Computed values

r2SCAN run on IrRh2Zn (P4/mmm) finished: C_abs/V of a small sphere in water (400–700 nm) = 8.8 μm²/μm³, C_abs/V of a small sphere in water (700–1350 nm) = 2.6 μm²/μm³
r2SCAN run on YCu3Au2 (P6/mmm) finished: C_abs/V of a small sphere in water (400–700 nm) = 27 μm²/μm³, C_abs/V of a small sphere in water (700–1350 nm) = 4.5 μm²/μm³
r2SCAN run on Co5Fe3 (Cmmm) finished: C_abs/V of a small sphere in water (400–700 nm) = 14 μm²/μm³, C_abs/V of a small sphere in water (700–1350 nm) = 6.4 μm²/μm³
r2SCAN run on AuNbS2 (P63/mmc) finished: C_abs/V of a small sphere in water (400–700 nm) = 9.1 μm²/μm³, C_abs/V of a small sphere in water (700–1350 nm) = 2.3 μm²/μm³